- O substituting for N at the Σ3 (111)[1-10] symmetric tilt grain boundary in rock-salt TiN, one solute atom per 0.70 nm²: RPBE (remark: not checked against measurements; the fracture surfaces are metastable) ΔW$_{sep}$ per solute atom (Rice-Wang), solute at the most stable site of either fracture surface, negative for embrittlement -2.07 eV